Computed values

When Nb on Si's site at the Lomer edge dislocation in Si in Fd-3m (Burgers vector 1/2⟨110⟩, line along ⟨110⟩, glide plane (001), core structure: 5/7 ring, one defect per 15.4 Å of line) is calculated with r²SCAN (remark: the crystal between the cell's cores is strongly sheared), the distance from Nb to its nearest atom (at the core, charge 0) is 2.50 Å, the Löwdin charge of Nb (at the core, charge 0) is 0.48 e, the Hirshfeld moment of Nb (at the core, charge 0) is 0.63 μB, the distance of its best site from the core's centre (charge 0) is 4.3 Å and the excess Voronoi volume of its best site in the clean core (charge 0) is 1.9 %.